DFT-r2SCAN gives BiSnCl5 (P21/c, monoclinic) a density of 3.92 g/cc, an energy above the lowest-energy combination of other phases of 0 meV per atom and a cohesive energy of the solid of 2.87 eV atom⁻¹. DFT-r2SCAN predicts that SrTi3Au5 (Cmcm) has a density of 11.50 g/cc, an energy above the lowest-energy combination of other phases of 201 meV per atom, a cohesive energy of the solid of 4.04 eV atom⁻¹ and a DOS(EF) of 0.68 per eV per atom. r2SCAN+rVV10 predicts that Cd2AsSe4F (Pbcn, orthorhombic) has a density of 5.61 g/cc, an energy above the lowest-energy combination of other phases of 50 meV per atom and a cohesive energy of the solid of 2.92 eV atom⁻¹. DFT-r2SCAN gives WMo2N6 (P-62m, hexagonal) a density of 8.95 g/cc, an energy above the lowest-energy combination of other phases of 62 meV per atom and a cohesive energy of the solid of 5.72 eV atom⁻¹. DFT-r2SCAN gives Na3Zn2P3 (P-1, triclinic) (spin-restricted) a density of 3.13 g/cc and a cohesive energy of the solid of 2.55 eV atom⁻¹. DFT-r2SCAN gives HfP2S6 (Fdd2) a density of 2.88 g/cc, an energy above the lowest-energy combination of other phases of -35 meV per atom and a cohesive energy of the solid of 4.23 eV atom⁻¹. DFT-r2SCAN gives Cu3NbO4 (P1, triclinic) a density of 5.46 g/cc, an energy above the lowest-energy combination of other phases of 160 meV per atom and a cohesive energy of the solid of 5.08 eV atom⁻¹. r2SCAN+rVV10 predicts that alpha-silver metavanadate (C2/c, monoclinic) has a density of 5.06 g/cc, an energy above the lowest-energy combination of other phases of 24 meV per atom and a cohesive energy of the solid of 5.19 eV atom⁻¹. Experiment gives AgVO3 (orthorhombic) a density of 5200 kg/m³.